- Sn-substituted Si3Ge (P-4m2, 6.25% of Ge atoms replaced, dopant density 7.5×10²⁰ cm⁻³), atomically ordered alloy, neutral dopants on a regular lattice, r2SCAN cell of the dopant-free crystal, SOC off: LAK on r²SCAN geometries (remark: not checked against measurements) host-band free-carrier density normalised to the dopant density 0.00
- one additional F atom incorporated in an amorphous Ti37Al27C36 matrix, averaged over structural models, ZPE neglected: PBEsol on rescaled r²SCAN geometries (remark: not checked against measurements; a cell of the glass isn't fully settled; for H in metallic glasses such barriers are mostly above the measured ones; a learned potential made the glass) activation energy Qp for permeation from gaseous F2 on a per-atom basis -2.20 eV
- non-crystalline Al2SiO5, one H2 molecule, most stable site in a single supercell, center 2.56 Å from the nearest unperturbed host atom, shortest guest–host distance d(H–O) = 2.24 Å: r²SCAN+rVV10 (remark: not checked against measurements; a learned potential made the glass) E_sol (vs. free gas, < 0 if bound) -0.07 eV, zero-point energy correction to the solution energy 0.10 eV
- tetragonal Ru2Al3 in I4/mmm, V_Al–F complex, energetically preferred Al site, 4 Al and 1 Ru in the coordination shell of F: DFT-r2SCAN minimum F-Al distance 2.02 Å, minimum F-Ru distance 2.24 Å, F–vacancy distance (vacancy on the nearest ideal Al site) 0.93 Å